{"formula": "Au2In2SnSb", "sg": "P-4m2, no. 115", "xc": "rVV10", "heat of formation [eV atom⁻¹]": -0.12}
{"formula": "CsBeSb", "sg": "P-6m2", "xc": "r2SCAN", "heat of formation [eV atom⁻¹]": -0.32}
{"formula": "Zr2TaSi6", "sg": "C222, no. 21", "xc": "PBEsol+SOC", "remark": "doubtful: it includes the strain energy of another functional's geometry", "heat of formation [eV atom⁻¹]": -0.62}
{"formula": "Pt3AuAl8", "sg": "Pm-3m, no. 221", "xc": "OFR2", "heat of formation [eV atom⁻¹]": -0.81}
{"formula": "LaMnGa", "sg": "P4/nmm, no. 129", "xc": "PBEsol", "remark": "not the ground state", "heat of formation [eV atom⁻¹]": -0.22}
{"formula": "AlScIn2N4", "sg": "P2/m", "xc": "PET-OMAD-S (machine-learned potential)", "heat of formation [eV atom⁻¹]": -0.68}
{"formula": "Rb3KO2", "sg": "P-4m2", "xc": "WC", "heat of formation [eV atom⁻¹]": -1.13}
{"formula": "Mg6GeO8", "sg": "Fm-3m, no. 225", "xc": "PBEsol", "heat of formation [eV atom⁻¹]": -2.60}
{"formula": "Ba3GeO", "sg": "Imma, no. 74", "xc": "WC", "heat of formation [eV atom⁻¹]": -1.55}
{"formula": "ZrCuAuZn", "sg": "F-43m, no. 216", "xc": "r2SCAN", "heat of formation [eV atom⁻¹]": -0.37}
{"formula": "RhGe2", "sg": "I4/mcm", "xc": "HSE06", "heat of formation [eV atom⁻¹]": -0.41}
{"formula": "CdSnN2 (cadmium tin nitride)", "sg": "R-3m, no. 166", "xc": "PBEsol", "heat of formation [eV atom⁻¹]": 0.26}
{"formula": "CoNiSi2", "sg": "P4mm", "xc": "PBEsol", "heat of formation [eV atom⁻¹]": -0.55}
{"formula": "YVO4 (yttrium orthovanadate)", "sg": "I41/amd, no. 141", "xc": "vdW-DF-C09", "remark": "doubtful: it includes the strain energy of another functional's geometry", "heat of formation [eV atom⁻¹]": -3.30}
{"formula": "LaPtC2", "sg": "Amm2, no. 38", "xc": "LDA", "remark": "doubtful: it includes the strain energy of another functional's geometry", "heat of formation [eV atom⁻¹]": -0.27}
{"formula": "Li3AgTe", "sg": "P63/m, no. 176", "xc": "r2SCAN", "heat of formation [eV atom⁻¹]": -0.53}
{"formula": "In4AlPBi4", "sg": "I-4m2, no. 119", "xc": "r2SCAN", "heat of formation [eV atom⁻¹]": -0.08}
{"formula": "Ag2HgSnS2Te2", "sg": "C2, no. 5", "xc": "HSE06", "heat of formation [eV atom⁻¹]": -0.27}
{"formula": "Mg4PtAgGe2", "sg": "P-6m2, no. 187", "xc": "HSE06", "heat of formation [eV atom⁻¹]": -0.30}
{"formula": "ZrTiS4Br3Cl", "sg": "P1", "xc": "rVV10", "heat of formation [eV atom⁻¹]": -1.34}
{"formula": "AgAlGeSe4", "sg": "I-4, no. 82", "xc": "HSE06", "heat of formation [eV atom⁻¹]": -0.58}
{"formula": "MgIrZn", "sg": "Imma, no. 74", "xc": "HSE06", "remark": "doubtful: it includes the strain energy of another functional's geometry", "heat of formation [eV atom⁻¹]": -0.38}
{"formula": "Zr2Ge", "sg": "I4/mcm, no. 140", "xc": "LDA", "heat of formation [eV atom⁻¹]": -0.82}
{"formula": "GaAl4BAs6", "sg": "Cm, no. 8", "xc": "r2SCAN+D3(BJ)", "heat of formation [eV atom⁻¹]": -0.39}
{"formula": "ScZn2", "sg": "Fd-3m, no. 227", "xc": "r2SCAN", "heat of formation [eV atom⁻¹]": -0.40}
{"formula": "NiAgCu2", "sg": "P4mm, no. 99", "xc": "HSE06", "remark": "doubtful: it includes the strain energy of another functional's geometry", "heat of formation [eV atom⁻¹]": 0.18}
{"formula": "Sc2AgIn", "sg": "Fm-3m, no. 225", "xc": "PBEsol", "heat of formation [eV atom⁻¹]": -0.43}
{"formula": "ScZr2MgN", "sg": "P4/mmm, no. 123", "xc": "PBEsol", "heat of formation [eV atom⁻¹]": -0.84}
{"formula": "In4Ga2AsP3Sb2", "sg": "P1", "xc": "PET-OMAD-S (machine-learned potential)", "heat of formation [eV atom⁻¹]": -0.17}
{"formula": "Ga6N2SbAs3", "sg": "P1, no. 1", "xc": "r2SCAN", "heat of formation [eV atom⁻¹]": -0.25}
{"formula": "Hf2Sn", "sg": "I4/mmm, no. 139", "xc": "N12", "heat of formation [eV atom⁻¹]": -0.41}
{"formula": "Nb3W3AlSn", "sg": "R3, no. 146", "xc": "OFR2", "heat of formation [eV atom⁻¹]": -0.07}